Calculated properties

Formula, Space group, System, Method, Remark, Result
Sr3Ir2Ga4, "C2/m, No. 12", -, r²SCAN, without LO-TO splitting, highest-frequency Γ mode without LO–TO splitting 236 cm-1
Sb2Se2Te, "R3m, No. 160", "iodine-for-tellurium substitution (I_{Te}), 1/7 substitution", rVV10, -, substitutional energy -0.2 eV
Sr3Cu4As4, "P-3m1, No. 164", "barium-for-strontium substitution (Ba_{Sr}) (site 2 of 2), 1/9 substitution", HSE06, -, average DOS within approximately ±0.4 eV of the Fermi level 0.299 states/eV per atom
6H-perovskite NaBa3Ru2O9, -, "iridium-for-ruthenium substitution (Ir_{Ru}), 1/4 substitution", r²SCAN, not the ground state; doubtful, substitutional energy 0.8 eV
Y6Sb5Se, C2/m, "neutral Y vacancy (site 2 of 2), 36-atom cell, from the pure elements", r²SCAN, doubtful, formation energy E_f 3.7 eV
AgBC4N4, P-43m, "Pd substituting for Ag, 1 in 4", HSE06, -, calculated max. energy gap near EF 3.986 eV; calculated electronic gap between occupied and empty levels 3.986 eV; total spin magnetic moment of the cell 1 Bohr magnetons; max. atomic spin moment ms 0.804 Bohr magnetons
Zr4NbC5, I4/mmm, -, r2SCAN+rVV10, -, average DOS within approximately ±0.4 eV of the Fermi level 0.206 states/eV per atom
KGeTe3, "P-1, No. 2", "(001) facet, 6.5 Å slab", HSE06, -, calculated minimum vertical band gap 0.733 eV
In5AlN6, "P3m1, No. 156", "neutral aluminum on the indium site (Al_{In}) (site 2 of 5), 36-atom supercell", PBEsol0, -, calculated max. energy gap near EF 1.555 eV; calculated electronic gap between occupied and empty levels 1.555 eV
Co9B2Si4, "I-42m, No. 121", "neutral vacancy on the silicon sublattice (V_{Si}), 30-atom supercell", GGA-PBEsol, -, average DOS within approximately ±0.4 eV of the Fermi level 0.958 states/eV per atom; spin polarisation in the vicinity of the Fermi level -20.83 %; total spin magnetic moment of the cell 7.706 Bohr magnetons; max. atomic spin moment ms 0.906 Bohr magnetons
NbW3S7Se, "Cm, No. 8", "atomically thin sheet, 1-layer-thick film", r2SCAN+D3(BJ), -, average DOS within approximately ±0.2 eV of the Fermi level 0.265 states/eV per atom
omega-phase Ti, -, "manganese substitutional (Mn_{Ti}) (11-fold site), 1/36 substitution", GGA-PBEsol, -, average DOS within approximately ±0.4 eV of the Fermi level 1.200 states/eV per atom
Ti3Ir2Ge3, "P-62m, No. 189", "(10-10) facet, 12.2 Å slab", r2SCAN+SOC, -, surface energy γ 2.1 J/m²
PdN2O6, "P2_1/c, No. 14", "atomically thin sheet, 2 layers thick", LDA, -, electron band mass 7.83 m_e
GaAlSb2, I-42d, "(110) surface, 13.0 Å film", HSE06, -, surface energy γ 0.6 J/m²
Ba2CaRuO6, I4/m, "S substituting for O (site 1 of 2), 16.7% S", AM05, not the ground state, average DOS within approximately ±0.4 eV of the Fermi level 0.469 states/eV per atom; spin polarisation in the vicinity of the Fermi level 48.37 %; total spin magnetic moment of the cell 1.995 Bohr magnetons; max. atomic spin moment ms 1.138 Bohr magnetons